When the gas-phase reaction ZrCp2(OH)2 → ZrCp2(OH) + OH is calculated with ωB97M(2)//PBE0-D3(BJ) (remark: not checked against measurements), the bond dissociation enthalpy (BDE) at 298 K is 444.7 kJ mol⁻¹.

We ran RPBE//rev-vdW-DF2 on the bond scission of adsorbed CHCHCH that gives C2H2* and CH* on the Si-terminated (111) surface of CoSi2 (remark: not checked against measurements) and found that its reaction energy relative to isolated adsorbed species, without coadsorbate interactions is 0.85 eV.

When an O atom (bonded to 2 In and 1 Ga; 3.64 Å from the defect) at interstitial H (charge -1; as H on metal; nearest metals In at 1.7 Å, Ga at 1.9 Å, Ga at 2.9 Å, In at 3.4 Å and In at 3.5 Å) in a-InGaZnO4 is calculated with r2SCAN (remark: not checked against measurements; a learned potential made the glass; usually not the lowest form at this charge; without the cell's charged background, about 0.2 eV higher per unit of positive charge; with the core hole its sign may differ), the initial-state O 1s core-level binding energy shift relative to the O average in the defect-free film is -0.12 eV and the initial-state ΔBE(O 1s) vs. the same atom without the defect is 0.03 eV.

When the F–vacancy complex (F_i–V_Si) in Si-I (charge -1, spin 1, about C3v symmetry, nucleus: Si with 4 Si at 2.35 to 2.36 Å, 3.89 Å from the atom with the most spin, mean of 3 alike) is calculated with HSE06, the atomic spin population (Voronoi partitioning) is 0.027 electrons, the atomic s spin population ρs (PAW sphere) is 0.003 electrons, the integrated p spin density inside the atomic PAW sphere is 0.008 electrons and the d contribution to the site's PAW-sphere spin magnetisation is 0.001 electrons.

When the reaction Ru(EtCp)(dmpd)(g) + 7 N2H4(g) → Ru(s) + 14 HCN(g) + 17 H2(g) (dmpd: 2,4-dimethylpentadienyl) is calculated with rev-vdW-DF2 (remark: this method missed its lab check, putting depositions too far uphill), the ΔE_elec of reaction is 17.54 eV, the free energy change of the reaction at 200 °C, 1 bar of each gas is -2.52 eV, the free energy change of the reaction at 300 °C, 1 bar of each gas is -5.73 eV and the free energy change of the reaction at 400 °C, 1 bar of each gas is -9.00 eV.

When the elementary step *SiH4 → *SiH3 + *H on the Ni/Si-terminated (010) facet of NiSi in the cell setting with b < a < c is calculated with RPBE//rev-vdW-DF2, the Ea from the adsorbed reactant is 0.16 eV and the Ea,app (from the gas-phase reactant) is -0.06 eV.

We ran rev-vdW-DF2 on CH3O(ads) on TiN(100) with N/Ti termination and found that its minimum bond length from adsorbed-species oxygen to surface titanium is 1.85 Å, its length of the longest C-H bond within the adsorbed species is 1.11 Å and its internal C-O bond length of the adsorbate is 1.39 Å.

We ran r2SCAN+rVV10 on the reaction O-H* + AlEt3 → O-AlEt2* + C2H6 (first ligand exchange) on monoclinic HfO2(-111) with hydroxyl coverages of 2.3 OH/nm² (terminal) and 2.3 OH/nm² (bridging) (surface cell area 1.31 nm²) (remark: other bonds change too) and found that its d(H–C) at the TS (bond formed) is 1.46 Å, its d(Al–O) at the TS (bond formed) is 1.79 Å, its d(O–H) at the TS (bond cleaved) is 1.19 Å, its d(Al–C) at the TS (bond cleaved) is 2.13 Å and its lower limit of the transition-state imaginary frequency is 853 cm-1.

We ran ωB97M-V/C-PCM//B3LYP-D4 on the aqueous cleavage of the B-O bond of B(OH)2-OPO(OH)2 (a cluster model of borophosphosilicate glass) by HF2⁻ (3 further explicit waters, etchant at 1 mol/L, associative path) (remark: this method missed its lab check) and found that its Gibbs free energy of the reactant complex relative to the separated reactants at 25 °C is -30.3 kJ mol⁻¹, its Gibbs energy of activation for TS1 measured from the separated reactants (B-F formation and H transfer, 25 °C) is 5.4 kJ mol⁻¹, its ΔG(separated reactants → intermediate adduct) at 25 °C is -22.7 kJ mol⁻¹, its ΔG(isolated reactants → transition state 2) for cleavage of the B–O bond at 25 °C is -16.4 kJ mol⁻¹ and its G(product complex) − G(separated reactants) at 25 °C is -37.8 kJ mol⁻¹.

We ran r2SCAN ΔSCF on HSE06 geometries on an O atom (bonded to 1 Si at 1.66 Å and 2 Al at 1.90 to 1.92 Å; 2.4 Å from the defect's centre; 0.2 Å into the amorphous SiO2 from the interface) at an O vacancy (charge 0; 1.2 Å into the amorphous Al2O3 from the interface) in a stack of amorphous Al2O3 film on amorphous SiO2 (remark: atoms' shifts narrowly missed their lab check; one small model of the interface) and found that its O 1s chemical shift relative to the same atom in the absence of the defect is -0.02 eV.

We ran B2GP-PLYP-D3(BJ)//ωB97X-D3(BJ) on the gas-phase dissociative ionization e⁻ + WO(NH2) → WO + NH2⁺ + 2 e⁻ (remark: not checked against measurements; a ground state's spin is unsure) and found that its thermochemical threshold at 0 K is 14.95 eV.

When BHCl2 on Rh(111) is calculated with rev-vdW-DF2, the minimum bond length from adsorbed-species chlorine to surface rhodium is 2.47 Å, the minimum bond length from adsorbed-species boron to surface rhodium is 2.12 Å, the minimum bond length from adsorbed-species hydrogen to surface rhodium is 1.69 Å, the internal Cl-B bond length of the adsorbate is 1.89 Å and the internal B-H bond length of the adsorbate is 1.40 Å.

We ran ωB97X-D3(BJ) on gaseous TeO2(OH)2 (name: dihydroxodioxotellurium) and found that its Hirshfeld charge q(Te) is 0.91 e, its net Hirshfeld charge on each monatomic O ligand of the central Te is -0.39 e and its charge on each hydroxyl ligand (Hirshfeld) is -0.07 e.

We ran r2SCAN-D4//ωB97X-D3(BJ) on dissociative ionization of gas-phase SnOCl2 by electron impact to give SnCl2⁺ + O + 2e⁻ (remark: not checked against measurements) and found that its thermochemical threshold at 0 K is 12.26 eV.

When HNMe2 adsorbed on dried amorphous SiO2, with strained, exposed Si and 1.4 free OH per nm² (non-dissociative adsorption, θ = 0.69 nm⁻²) is calculated with r2SCAN+rVV10 (remark: one small patch, and a learned potential made the glass; the surface is metastable, as it has a lower form), the surface deformation energy is 1.05 eV, the adsorbate distortion energy is 0.08 eV, the E_int between the deformed adsorbate and surface is -3.12 eV and the nonlocal correlation contribution to the adsorption energy (dispersion) is -0.25 eV.

When the perovskite polymorph of LaScO3 (film orientation: (001), biaxial strain: -3%, SG: P21/m) is calculated with DD-PBE0 on r2SCAN+rVV10 geometries (remark: not checked against measurements), the computed band gap Eg is 6.0 eV.

When the Si-N bond-breaking reaction in wet etching of silicon nitride by aqueous H3PO4 plus H3O⁺ (cluster model Si(NHSiH3)2(OH)-NHSiH3) (associative route in 1 M pre-associated etchant with 3 extra explicit solvent waters) is calculated with ωB97M-V/C-PCM//B3LYP-D4 (remark: this method missed its lab check), the ΔG(TS3, Si–N cleavage) vs. separated reactants at 25 °C is 0.6 kJ mol⁻¹ and the G(product complex) − G(separated reactants) at 25 °C is -39.3 kJ mol⁻¹.

We ran ωB97M-V//ωB97X-D3(BJ) on the gas-phase dissociative electron attachment e⁻ + IrCp(CO)2 → IrCp(CO)⁻ + CO (remark: not checked against measurements) and found that its thermochemical threshold at 0 K is 1.28 eV.

When a 4-layer stack of WSe2 in AbA CaC AcA CbC stacking (sites lettered from the bottom, anions in capitals) is calculated with LDA (remark: not checked against measurements), the van der Waals gap between the facing atomic planes of layers 1 and 2 from the bottom is 3.084 Å, the van der Waals gap between the facing atomic planes of layers 2 and 3 from the bottom is 3.072 Å and the van der Waals gap between the facing atomic planes of layers 3 and 4 from the bottom is 3.084 Å.

We ran HSE06 on N-site B (B_N) in alpha-Si3N4 (at the 2a Wyckoff position with 3 Si nearest neighbours, average distance 1.73 Å) and found that its photoluminescence linewidth at room temperature for recombination of a valence-band hole with the defect in charge state -1 is 0.77 eV.

When an O atom (bonded to 2 In and 2 Zn; 2.96 Å from the defect) at an O vacancy holding one H (charge -1; as H on metal; the missing O was bonded to 1 In and 2 Zn; nearest metals Zn at 1.9 Å, Zn at 2.3 Å, Zn at 2.9 Å, In at 2.9 Å and Zn at 3.3 Å) in amorphous In-Ga-Zn-O (In:Ga:Zn = 1:1:2) is calculated with LAK on r2SCAN geometries (remark: such values missed their lab check; a learned potential made the glass; it may ionize in a larger cell; metals trap two of the electrons, and in HSE06 such forms are almost never as stable as charge +1; includes a lasting rearrangement of the glass), the ¹⁷O NMR quadrupolar coupling parameter C_Q is 2.14 MHz.

When the reaction Ru(EtCp)2 → C14H17Ru* + H* (by C-H scission; Ru(EtCp)2 = bis(ethylcyclopentadienyl)ruthenium) at a full inhibitor layer of pivalic acid (bound by tBuCOOH → C5H9O2* + ½ H2; 3.4 per nm²) on Cu (111), bare (at a gas pressure of 10 Pa, in a 1.48 nm² simulation cell) is calculated with transition-state theory on r2SCAN+rVV10 (remark: not checked against measurements; an unconfirmed saddle; assumes that the H is carried off; the inhibitors move aside, over an unknown barrier; with estimated vibrations), the log10 of the net rate per site in s⁻¹ at 150 °C, ignoring competing reactions is -16.7, the log10 of the net rate per site in s⁻¹ at 250 °C, ignoring competing reactions is -13.7 and the log10 of the net rate per site in s⁻¹ at 350 °C, ignoring competing reactions is -11.5.

When a Si interstitial (Si_i) in RhSi (Pnma) is calculated with RPBE (remark: the same calculation in r2SCAN missed its lab check on diffusion in compounds), the migration barrier along b is 0.37 eV, the activation energy for diffusion along b (formation + migration), stoichiometric crystal at 300 °C is 3.14 eV, the migration barrier along c is 0.37 eV and the activation energy for diffusion along c (formation + migration), stoichiometric crystal at 300 °C is 3.14 eV.

When dissociative ionization of gas-phase NiCl2(AsH3) by electron impact to give NiCl(AsH3)⁺ + Cl + 2e⁻ is calculated with r2SCAN-D4//ωB97X-D3(BJ) (remark: not checked against measurements; an electronic state is unsure), the thermochemical threshold at 0 K is 11.29 eV.

We ran LAK + a wind-force scattering model on the jump of one host Al atom into a neighboring Al vacancy in Al5Mo (R-3c) (2.76 Å jump with fractional vector 0.32, 0.33, -0.09, from the 12c Al site to the 18e Al site) (remark: the same calculation in r2SCAN missed its lab check; the calculated sign isn't robust; its sign is often wrong in transition metals) and found that its electromigration wind-force coefficient K, Z*_wind × ρ, with j parallel to the jump vector (negative = force in the direction of electron flow) is -7 μΩ·cm.

We ran LAK on r2SCAN geometries on a Zn atom (bonded to 4 O; 2.91 Å from the defect) at an O vacancy holding one H (charge -1; as H on metal; the missing O was bonded to 1 In and 2 Ga; nearest metals Ga at 1.5 Å, In at 1.6 Å, Ga at 2.3 Å, Ga at 3.3 Å and Zn at 3.6 Å) in amorphous In-Ga-Zn oxide (In:Ga:Zn = 1:4:1) (remark: such values missed their lab check; a learned potential made the glass; metals trap two of the electrons, and in HSE06 such forms are almost never as stable as charge +1) and found that its electric quadrupole interaction constant C_Q(⁶⁷Zn) is -22.2 MHz.

We ran harmonic transition-state theory on rev-vdW-DF2 on the reaction Al(C2H5)3I* → Al(C2H5)2I* + C2H5* on Al-terminated θ-CuAl2(001) (remark: this method missed its lab check on barriers; the saddle is mainly another motion than the bond's breaking) and found that its log10 of the rate constant of the forward reaction in s⁻¹ at 200 °C is 8.1, its log10 of the rate constant of the forward reaction in s⁻¹ at 300 °C is 8.8, its log10 of the rate constant of the forward reaction in s⁻¹ at 400 °C is 9.3 and its lg(k_rev/s⁻¹) at 300 °C, site-normalised, unit coverages is 4.3.

We ran ωB97M-V//ωB97X-D3(BJ) on the gas-phase dissociative ionization e⁻ + Sb(CF3) → Sb + CF3⁺ + 2 e⁻ (remark: not checked against measurements) and found that its thermochemical threshold at 0 K is 11.04 eV.

We ran rev-vdW-DF2//r2SCAN+rVV10 on the reaction Al (second layer) + Ge (top layer) → Al (top layer) + Ge (second layer) (direct exchange between the top two layers; the two bonded atoms swap places directly, with no adatom or vacancy to help) on clean Ge(001)-(2×1) surface (surface cell area 2.56 nm²) (remark: not checked against measurements; its electronic state is in doubt) and found that its forward activation energy is 0.88 eV and its energy barrier of the reverse step is 1.20 eV.

When diffusion of interstitial N in 3C-SiC (F-43m) (path: the lowest for long-range travel, charge +1) is calculated with PBEsol (remark: a change of spin could lower the barrier; not checked against measurements), the minimum eigenvalue of ΔPij = Pij(saddle) − ⟨Pij(ground state)⟩, averaged over orientations, P being the elastic dipole tensor (positive for expansion) is -11.1 eV, the intermediate principal component of the activation elastic dipole, saddle point minus orientation-averaged ground state (positive if it expands the crystal) is -4.2 eV and the highest principal value of the activation elastic dipole tensor (saddle point minus orientation-averaged ground state, positive for expansion) is 8.6 eV.

We ran r2SCAN on bcc Mo(110) with one surface Mo vacancy per cell (112 Å² surface supercell) (remark: not checked against measurements) and found that its k∥-conserving fraction of electron reflection is 0.62 and its interband reflection fraction for electrons is 0.24.

We ran r2SCAN on 3.0×10²¹ cm⁻³ P-doped SiC (polytype 4H, P63mc, Si-site dopant fraction 6.25%) (r2SCAN cell dimensions of the dopant-free crystal, periodic neutral dopants, k site 4-fold coordinated by C, local point group 3m, spin-orbit effects excluded) (remark: the same calculation in HSE06 missed its lab check; another form is close in energy, and other methods may prefer it) and found that its electron Drude effective mass is 0.520 m₀ and its bare plasma energy is 2.83 eV.